Calculated properties

elemental silicon-I, Te_Si-Te_Si, charge +1, spin 1/2, about C3v symmetry, nucleus: Te with 3 Si at 2.57 Å, part of the defect, 4.18 Å from the atom with the most spin
functional: HSE
remark: probably depends on the cell's size
spin-up minus spin-down electron count in the atom's Voronoi cell: 0.015 electrons
integrated s spin density inside the atomic PAW sphere: 0.003 electrons
l = 1 component of the spin population in the atom's PAW sphere: 0.001 electrons
d-projected spin magnetization within the atom's PAW sphere: 0.003 electrons

H2O2* → 2 OH* on CO-precovered Ir(111) (7.8 CO/nm²), A = 1.03 nm²
functional: optB88-vdW//rev-vdW-DF2
remark: the same calculation in rev-vdW-DF2 missed its lab check on clean surfaces' barriers; the layer rearranges into a higher form than its reference, and a lower one may exist
ETS − EIS, with the adsorbed reactant as initial state: 0.09 eV
activation barrier for the back reaction starting from separately adsorbed products: 2.25 eV

hydroxylated (001) surface of monoclinic HfO2 with 7.6 bridging OH groups per nm², band of the antisymmetric Hf-O stretch of OH bonded to two Hf (mixed with the bend of OH bonded to two Hf; symmetric Hf-O stretch of OH bonded to two Hf; 3 modes per cell) at the reacting site before the step O-H* + MoO2Cl2 → O-MoO2Cl* + HCl, simulation cell of 1.1 nm²
functional: rev-vdW-DF2
mean internuclear distance r of the bonds taking part in the stretch: 2.154 Å

W in Im-3m, ordered alloy with P on 1 of 16 W sites, neutral W15P cell of symmetry Pm-3m
functional: RPBE
lattice constant a_avg expressed for the parent unit cell: 3.179 Å

I-substituted SnO2 (P42/mnm, O-site dopant fraction x = 3.12%, N_I = 1.7×10²¹ cm⁻³), neutral dopant array, unrelaxed cell (undoped r2SCAN lattice), site symmetry m, SOC off
functional: TASK on r2SCAN geometries
remark: the same calculation in HSE06 missed its lab check; the host is distorted throughout the cell; another form is close in energy, and other methods may prefer it
electron optical effective mass: 0.497 m0
unscreened plasma energy ħω_p: 2.19 eV

clean Cu(100) surface, Al atom (in C2H6Al; bonded to 2 C, and to 4 Cu of the surface) of the adsorbed product of the step AlMe3 → AlMe2* + Me*, θ = 0.99 nm⁻²
functional: r2SCAN ΔSCF on r2SCAN+rVV10 geometries
remark: not checked against measurements; the product may have lower forms
core-level Al 2p3/2 binding-energy shift (relative to Al bonded to 3 C in gaseous AlMe3, after adding the adsorbate-free surface's work function): -2.42 eV
initial-state part of the Al 2p3/2 shift (relative to Al bonded to 3 C in gaseous AlMe3, after adding the adsorbate-free surface's work function): 0.97 eV
final-state (screening) part of the Al 2p3/2 shift (relative to Al bonded to 3 C in gaseous AlMe3, after adding the adsorbate-free surface's work function): -3.39 eV

a-Na2Si2O5, reaction Na-O + NH3 → Na-NH2 + H-O of one molecule with one Na-O bond, one representative site: d(Na–O) = 2.28 Å, attacked Na neighbors 5 O, leaving O neighbors 1 Si + 3 Na, ∠Na–O–X = 86°, 99°, 134° from this bond
functional: r2SCAN+rVV10
remark: barely checked against measurements; a learned potential made the glass; other bonds change too; probably about 0.2 eV too low, to judge by coupled cluster on molecules; the search is unsure in glasses with a metal; includes the molecule's move from another atom, where it may react more easily
activation energy relative to the molecule's lowest-energy state next to the bond: 1.58 eV

columbium carbide in Fm-3m, V_Nb–B complex, nearest neighbors of B: 3 C
functional: r²SCAN
B Bader charge: 1.75 e
B Bader volume: 3.4 Å³

2H-aluminium nitride, Sc_Al-H_i, most stable configuration of each charge state
functional: HSE
remark: not checked against measurements
trap level Et − Ev (+1/−1): 3.20 eV
pressure dependence of the (+1/-1) level above EV, d(ET − EV)/dP: 6 meV/GPa
pressure coefficient of EC − ε(+1/-1): 38 meV/GPa

ZrHCp2Cl adsorbed on Al-terminated D023-ZrAl3(110)
functional: rev-vdW-DF2
remark: some starts fell apart, so it may be short-lived
Zr-H bond length of the adsorbed species: 1.89 Å

gas-phase dissociative ionization e⁻ + SiCl3(StBu) → SiCl2(StBu) + Cl⁺ + 2 e⁻
functional: CCSD(T)//ωB97X-D3(BJ)
remark: not checked against measurements
thermochemical threshold at 0 K: 17.52 eV

gaseous Cu(Me-amd)2, name: bis(N,N'-dimethylacetamidinato)copper
functional: r2SCAN-D4//ωB97X-D3(BJ)
remark: not checked against measurements; a ground state's spin is unsure
ionization energy (adiabatic): 6.41 eV

diamond (carbon), Be_C-Sn_C, charge +1, spin 1/2, about Cs symmetry, nucleus: C with 3 C at 1.52 to 1.56 Å, 1 Be at 1.70 Å and 1 Sn at 2.25 Å, 3.11 Å from the atom with the most spin, mean of 2 alike
functional: PBEsol on HSE06 geometries
isotropic ¹³C hyperfine coupling constant: 15.8 MHz
¹³C anisotropic hyperfine parameter b (A∥ = a + 2b): 8.47 MHz
spin-up minus spin-down electron count in the atom's Voronoi cell: 0.066 electrons

lone rhenium adatom on suspended monolayer 1H-MoSe2 with one Mo and three of its coordinating Se atoms missing, cut from the upper surface
functional: HSE06+rVV10 on r2SCAN+rVV10 geometries
remark: the same calculation in r2SCAN+rVV10 missed its lab check
binding energy at the most stable site, relative to the free atom (positive = bound): 7.16 eV
ΔE at the most stable site, relative to an adatom on the defect-free sheet: -6.14 eV

a-In-Zn-O (cation ratio In:Zn = 1:2), O atom (bonded to 1 In and 3 Zn; 3.17 Å from the defect) at an O vacancy holding one H (charge +1; as H on metal; the missing O was bonded to 2 In and 1 Zn; nearest metals Zn at 1.8 Å, In at 2.0 Å, In at 2.3 Å, In at 3.2 Å and Zn at 3.5 Å)
functional: LAK on r2SCAN geometries
remark: such values missed their lab check; a learned potential made the glass
¹⁷O quadrupole coupling C_Q (eQV_zz/h): 2.73 MHz

gaseous MoCl(NCMe)⁻, quintet, rearranged, anion of: (acetonitrile)chloromolybdenum
functional: PBE0-D3(BJ)//ωB97X-D3(BJ)
remark: the singlet is spin-contaminated, so the true gap may differ much
ΔE(quintet → singlet) excluding zero-point energy: 0.82 eV

COOH* → CO2* + H* step on the (001) face of Al/Cu-terminated η2-CuAl, indexed with b < c < a
functional: r2SCAN+rVV10//rev-vdW-DF2
remark: the same calculation in rev-vdW-DF2 missed its lab check
ETS − EIS, with the adsorbed reactant as initial state: 1.08 eV

amorphous In-Ga-Zn oxide (In:Ga:Zn = 5:1:3), O atom (bonded to 3 In and 1 Zn; 2.51 Å from the defect) at an O vacancy holding one H (charge +1; as H on metal; the missing O was bonded to 3 In and 1 Zn; nearest metals Zn at 1.9 Å, In at 2.1 Å, In at 2.2 Å, In at 2.8 Å and Zn at 3.0 Å)
functional: r²SCAN
remark: such values missed their lab check; a learned potential made the glass
¹⁷O quadrupole coupling C_Q (eQV_zz/h): -2.46 MHz
electric field gradient asymmetry parameter: 0.58

HCl/Cu2O(111) (14.5 molecules nm⁻² adsorbed on the clean surface), reaction HCl(g) → HCl(surface, split or whole), cell area 1.24 nm²
functional: RPBE//r2SCAN+rVV10
remark: not checked against measurements; a rebuilt layer, which a real surface needn't reach
ΔEr averaged over coverage from 0 to this value: -0.77 eV
mean energy change of the reaction on going from 9.7 nm⁻² to this coverage: -0.46 eV

subsurface N_i in Rh(100), 6 N adatoms per cell (10.4 nm⁻²), the most weakly bound one moved to its preferred site between 2.15 and 4.3 Å deep while the rest remain adsorbed
functional: rev-vdW-DF2
largest atomic displacement in the host lattice caused by all the cell's nitrogen atoms together: 1.16 Å
host deformation energy E_def (per cell, all N atoms combined): 4.65 eV

SiO2 (amorphous, surface OH: 4.1 nm⁻²), band of the umbrella of CH3 bonded to O (2 modes per cell) at the reacting site after the step O-H* + O-Hf(OMe)3* → (O)2Hf(OMe)2* + MeOH (earlier: Hf(OMe)4 monomer binds at O-H and loses OMe as MeOH), simulation cell of 1.5 nm²
functional: GGA-PBEsol
remark: not checked against measurements; one small patch, and a learned potential made the glass; the product may have lower forms
per-cell infrared absorption intensity for light polarized normal to the surface: 1.5 km/mol

hexagonal lanthanum sesquioxide in P-3m1, Fe_La defect, net spin moment: 6 μB for charge +1, 5 μB for charge 0
functional: DD-r2SCAN
ΔQ (+1/0): 3.54 amu^½ Å
max. atomic displacement, +1/0: 0.22 Å

Si vacancy near the interface of SiO2 on the (11-20) face of 4H-SiC, 6.8 Å into the 4H-SiC from interface 1, at a site bonded to 4 C, Fermi level at the VBM of 4H-SiC, against Si
functional: HISS
remark: one site in one model; the defect moves or rebonds away from this site; not checked against measurements
defect formation energy in charge state +2: 4.05 eV
defect formation energy in charge state +1: 5.42 eV
defect formation energy in charge state 0: 7.83 eV

surface reaction C5H5* + O* → cyclo[CCHCHCHCH]* + OH* over Pt(111)
functional: r2SCAN+rVV10//rev-vdW-DF2
remark: not checked against measurements
energy of reaction with all species adsorbed separately: 0.80 eV